Computed values

Compound  Symmetry  System  Functional  Remark  Result
Ba2CoB2O6  R-3m  +3.6% biaxial strain in the (0001) plane, other dimensions held  r2SCAN meta-GGA  doubtful  strain energy Es 30.82 meV per atom
rhombohedral graphite (C)  -  +0.75% uniaxial strain along [11-20]  r2SCAN+rVV10  -  strain energy Es 1.562 meV per atom; longitudinal stress in uniaxial tension (+) or compression (−) 7.860 GPa
tetragonal Ti2Co3Ni2Al3  P4mm  +1.5% uniaxial strain along [100]  CHGNet 0.3.0 (machine-learned potential)  -  strain energy Es 0.366 meV per atom; longitudinal stress in uniaxial tension (+) or compression (−) 0.650 GPa
rhombohedral LaY3Hf4O14  R-3m  -1.5% biaxial strain in the (0001) plane  DFT (PBEsol)  doubtful: two programs disagree under PBEsol  strain energy Es 6.945 meV per atom
Ag2ClI  P3m1  +1% uniaxial strain along [11-20]  PET-OMAD-S (machine-learned potential)  -  strain energy Es 0.123 meV per atom; longitudinal stress in uniaxial tension (+) or compression (−) 0.136 GPa
ilmenite NiTiO3  R-3  +2% uniaxial strain along [0001], other dimensions held  rigid-ion Morse (force field)  -  strain energy Es 3.595 meV per atom; longitudinal stress in uniaxial tension (+) or compression (−) 5.477 GPa
monoclinic TiZn2Al5  C2/m  +2% biaxial strain in the (010) plane, other dimensions held  MACE-MPA-0 (machine-learned potential)  doubtful  strain energy Es 6.734 meV per atom; mean in-plane stress (negative in compression) 3.305 GPa
triclinic C3H3N7O3  P-1  +0.8% biaxial strain in the (100) plane  PET-MAD-S 1.6+D3(BJ) (machine-learned potential)  -  strain energy Es 0.113 meV per atom; mean in-plane stress (negative in compression) 0.198 GPa
ordered GaTe0.25Se0.25S0.5  -  isolated sheet, +0.75% uniaxial strain along a shortest lattice vector  CHGNet 0.3.0 (machine-learned potential)  -  strain energy Es 0.155 meV per atom; σ2D (uniaxial, tensile positive) 0.211 N/m
BiSeI  P21/m  +1% biaxial strain in the (100) plane, other dimensions held  r2SCAN+D3(BJ)  -  strain energy Es 1.141 meV per atom; mean in-plane stress (negative in compression) 0.529 GPa
B-Ta2O5  C2/c  +1% biaxial strain in the (001) plane  DFT (PBEsol)  -  strain energy Es 1.667 meV per atom; mean in-plane stress (negative in compression) 2.705 GPa
hexagonal RhPdAs  P-62m  -2% uniaxial strain along [0001]  PET-OMAD-S (machine-learned potential)  -  strain energy Es 1.813 meV per atom; longitudinal stress in uniaxial tension (+) or compression (−) -1.948 GPa
L10 NiFe  P4/mmm  +2.25% shear strain between [001] and [110]  MACE-MPA-0 (machine-learned potential)  -  strain energy Es 2.069 meV per atom; σ_shear 2.588 GPa
wurtzite InSb  P63mc  +1.12% shear strain between [11-20] and [0001]  BLYP  -  strain energy Es 0.222 meV per atom; σ_shear 0.158 GPa
2H-ScCuO2  P63/mmc  +1.5% shear strain between [11-20] and [1-100]  r2SCAN meta-GGA  -  strain energy Es 0.697 meV per atom; σ_shear 1.135 GPa
monoclinic La4NiPt3Sn2  Cm  -1% biaxial strain in the (010) plane  SevenNet-l3i5 (machine-learned potential)  doubtful: it relaxed to a cell whose proportions differ from the given one's by over 8%  strain energy Es 1.217 meV per atom; mean in-plane stress (negative in compression) -0.776 GPa
trigonal TlGaSSe  P3m1  +0.75% uniaxial strain along [1-100]  rev-vdW-DF2  -  strain energy Es 0.178 meV per atom; longitudinal stress in uniaxial tension (+) or compression (−) 0.392 GPa
tetragonal K2CdTiO4  I-4  +2.25% shear strain between [001] and [110]  r2SCAN+D3(BJ)-ATM  -  strain energy Es 0.564 meV per atom; σ_shear 0.474 GPa
Rb2K2CdBi2  R-3m  -1% biaxial strain in the (10-10) plane  DFT (PBEsol)  -  strain energy Es 0.922 meV per atom; mean in-plane stress (negative in compression) -0.263 GPa
orthorhombic Ni5Ag3  Fmmm  -1.2% uniaxial strain along [100]  PET-OMat-S (machine-learned potential)  -  strain energy Es 0.937 meV per atom; longitudinal stress in uniaxial tension (+) or compression (−) -1.906 GPa
cubic Ba2YNbO6  Fm-3m  -0.5% uniaxial strain along [111]  MACE-MPA-0+D3(BJ) (machine-learned potential)  -  strain energy Es 0.195 meV per atom; longitudinal stress in uniaxial tension (+) or compression (−) -0.823 GPa
TlGaF6  R-3  +1.5% biaxial strain in the (0001) plane  DFT (PBEsol)  -  strain energy Es 0.353 meV per atom; mean in-plane stress (negative in compression) 0.378 GPa
tetragonal GeSiC  I-4m2  +3% biaxial strain in the (001) plane  MACE-MPA-0 (machine-learned potential)  doubtful: it relaxed to a cell whose proportions differ from the given one's by over 8%  strain energy Es 11.99 meV per atom; mean in-plane stress (negative in compression) 4.396 GPa
alpha-MnSO4  -  -2.4% biaxial strain in the (001) plane  PET-OMat-S (machine-learned potential)  -  strain energy Es 6.122 meV per atom; mean in-plane stress (negative in compression) -3.220 GPa